Simulation summary

PBEsol gives a neutral W vacancy in delta-WN (P-6m2) (36-atom cell, W-rich) (remark: doubtful: it includes the strain energy of another functional's geometry) a defect formation enthalpy ΔHf of -2.42 eV.
PET-OMAD-S (machine-learned potential) predicts that a neutral Si vacancy (4-fold site) in ZrCuSi2 (P4/nmm) (under -1% of biaxial strain in the (001) plane (on the ordered crystal's own axes), 32-atom cell, from the pure elements) has a defect formation enthalpy ΔHf of 2.17 eV.
r²SCAN+rVV10 gives a neutral Te-on-Se antisite (site 2 of 3) in Mo4SSe3Te4 (P3m1) (48-atom cell, from the pure elements) a defect formation enthalpy ΔHf of 0.60 eV.
PET-OMat-S+D3(BJ) (machine-learned potential) predicts that a neutral Se vacancy (site 3 of 3) in W2SSe3 (P3m1) (24-atom cell, from the pure elements) has a defect formation enthalpy ΔHf of 3.28 eV.
LDA predicts that a neutral Ga-on-Te antisite (site 2 of 3) in Ga4Te3Se (P3m1) (32-atom cell, from the pure elements) (remark: doubtful: it includes the strain energy of another functional's geometry) has a defect formation enthalpy ΔHf of 2.00 eV.
WC gives neutral interstitial O (Oᵢ) in rock-salt zinc(II) oxide (Fm3̄m, #225) (32-atom host supercell, Zn-rich regime) (remark: doubtful: it includes the strain energy of another functional's geometry) a defect formation enthalpy ΔHf of 4.26 eV.
vdW-DF-C09 predicts that neutral interstitial Si (Siᵢ) in orthorhombic ordered Ge₀.₂₅Si₀.₇₅ (Pmn2₁, #31) (32-atom supercell at +1.5% equibiaxial strain parallel to (001), Si-rich growth conditions) (remark: doubtful: it includes the strain energy of another functional's geometry) has a defect formation enthalpy ΔHf of 3.63 eV.
PET-OMat-S (machine-learned potential) predicts that neutral interstitial Sc (Scᵢ) in rhombohedral In1 O3 Sc1 (R32, #155) (40-site supercell, all Δμ = 0 relative to the elemental phases) has a defect formation enthalpy ΔHf of 0.50 eV.
optB88-vdW gives the neutral H interstitial (Hᵢ) in tetragonal ditungsten boride (W₂B) (I4/mcm, #140) (24-atom host supercell, W-rich regime) (remark: doubtful: it includes the strain energy of another functional's geometry) a defect formation enthalpy ΔHf of 0.87 eV.
PET-OMat-S (machine-learned potential) predicts that a neutral N vacancy (site 4 of 6) in Ga2AlN3 (P3m1) (48-atom cell, from the pure elements) has a defect formation enthalpy ΔHf of 4.52 eV.
optB88-vdW predicts that a neutral vacant Al site (Va_{Al}) (site 6 of 6) in orthorhombic ordered TiTa₀.₅Nb₀.₅Al₆ (Pmmm, #47) (32-site supercell, all Δμ = 0 relative to the elemental phases) (remark: doubtful: it includes the strain energy of another functional's geometry) has a defect formation enthalpy ΔHf of 2.53 eV.
r2SCAN gives neutral Ge on the Ga site (Ge_{Ga}) in tetragonal ordered LiGaSi₀.₅Ge₀.₅ (P4̄m2, #115) (24-site supercell, all Δμ = 0 relative to the elemental phases) a defect formation enthalpy ΔHf of 1.14 eV.
MACE-MPA-0+D3(BJ) (machine-learned potential) gives a neutral vacant Se site (Va_{Se}) (next to 3 In) in hexagonal ordered In₀.₅Ga₀.₅Se (P6₃mc, #186) (32-site supercell, all Δμ = 0 relative to the elemental phases) a defect formation enthalpy ΔHf of 2.10 eV.
LAK gives a neutral Mg-on-Pb antisite in Mg2Pb (P-3m1) (27-atom cell, Mg-rich) (remark: doubtful: it includes the strain energy of another functional's geometry) a defect formation enthalpy ΔHf of 0.11 eV.
WC gives neutral Ga on the In site (Ga_{In}) in rhombohedral IGZO (InGaZnO₄) (R3m, #160) (28-site supercell, all Δμ = 0 relative to the elemental phases) (remark: doubtful: it includes the strain energy of another functional's geometry) a defect formation enthalpy ΔHf of -0.35 eV.
r2SCAN predicts that neutral Al on the Sb site (Al_{Sb}) (next to 1 Al and 3 Ga) in trigonal Al1 Ga2 P1 Sb2 (P3m1, #156) (24-site supercell, all Δμ = 0 relative to the elemental phases) has a defect formation enthalpy ΔHf of 1.84 eV.
MACE-MPA-0 (machine-learned potential) predicts that a neutral Na vacancy in NaSrAs (P-62m) (27-atom cell, from the pure elements) has a defect formation enthalpy ΔHf of 0.92 eV.
r2SCAN gives a neutral N-on-C antisite in TiW2CN2 (P-6m2) (24-atom cell, from the pure elements) a defect formation enthalpy ΔHf of -0.24 eV.
MACE-MPA-0 (machine-learned potential) gives the neutral O interstitial (Oᵢ) in cubic Ba1 P1 Pt1 (P2₁3, #198) (24-site supercell, all Δμ = 0 relative to the elemental phases) a defect formation enthalpy ΔHf of -2.93 eV.
WC predicts that a neutral Pt vacancy in NiPtF6 (R-3) (32-atom cell, from the pure elements) (remark: doubtful: it includes the strain energy of another functional's geometry) has a defect formation enthalpy ΔHf of 4.80 eV.
PBEsol gives a neutral N vacancy (site 1 of 3) in Sc4InN5 (R-3m) (30-atom cell, from the pure elements) a defect formation enthalpy ΔHf of 3.64 eV.
PBE predicts that a neutral vacant Zr site (Va_{Zr}) in trigonal C2 Hf2 N1 Zr1 (P3m1, #156) (+2.4% biaxial (0001) strain, 24-atom supercell, elemental reference states) has a defect formation enthalpy ΔHf of 6.52 eV.
LDA predicts that a neutral Ga vacancy (site 2 of 2) in GaAl2Sb3 (P3m1) (36-atom cell, from the pure elements) (remark: doubtful: it includes the strain energy of another functional's geometry) has a defect formation enthalpy ΔHf of 2.35 eV.
optB88-vdW gives a neutral vacant H site (Va_{H}) in tetragonal lutetium dihydride (LuH₂) (I4/mmm, #139) (24-atom supercell at -2% equibiaxial strain parallel to (001), H-rich growth conditions) (remark: doubtful: it includes the strain energy of another functional's geometry) a defect formation enthalpy ΔHf of 1.46 eV.
PET-OMat-S+D3(BJ) (machine-learned potential) predicts that a neutral vacant S site (Va_{S}) (site 1 of 3) in trigonal S6 Ti2 Zr1 (P3̄m1, #164) (36-site supercell, all Δμ = 0 relative to the elemental phases) has a defect formation enthalpy ΔHf of 3.37 eV.
revTPSS predicts that neutral Si on the Mg site (Si_{Mg}) in cubic ordered Mg₂Sn₀.₅Si₀.₅O₄ (F4̄3m, #216) (28-site supercell, all Δμ = 0 relative to the elemental phases) (remark: doubtful: it includes the strain energy of another functional's geometry) has a defect formation enthalpy ΔHf of 3.95 eV.
PET-OMat-S (machine-learned potential) gives neutral Ge on the Si site (Ge_{Si}) (site 2 of 2) in tetragonal ordered Ge₀.₅Si₂.₅N₄ (I4̄, #82) (28-site supercell, all Δμ = 0 relative to the elemental phases) a defect formation enthalpy ΔHf of 2.25 eV.
PET-OMat-S (machine-learned potential) gives neutral Ga on the Sb site (Ga_{Sb}) (next to 1 Ga and 3 In) in CuPt-ordered In₀.₅Ga₀.₅Sb (28-site supercell, all Δμ = 0 relative to the elemental phases) a defect formation enthalpy ΔHf of 1.04 eV.
MACE-MPA-0 (machine-learned potential) predicts that a neutral vacant Mo site (Va_{Mo}) in hexagonal ordered W₀.₅Mo₀.₅Te₂ (P6̄m2, #187) (24-site supercell, all Δμ = 0 relative to the elemental phases) (remark: doubtful: it includes the strain energy of another functional's geometry) has a defect formation enthalpy ΔHf of 2.21 eV.
r2SCAN predicts that neutral Ge on the Sn site (Ge_{Sn}) (next to 1 Ge and 3 Si) in rhombohedral ordered Sn₀.₃Ge₀.₄Si₀.₃ (R3m, #160) (30-site supercell, all Δμ = 0 relative to the elemental phases) (remark: doubtful: it includes the strain energy of another functional's geometry) has a defect formation enthalpy ΔHf of -0.24 eV.
r2SCAN gives the neutral O interstitial (Oᵢ) in cubic Laves phase NaPt₂ (24-atom host supercell, Pt-rich regime) a defect formation enthalpy ΔHf of 0.49 eV.
PBE predicts that a neutral Cd interstitial in CdHgSSe (R3m) (28-atom cell, from the pure elements) has a defect formation enthalpy ΔHf of 1.04 eV.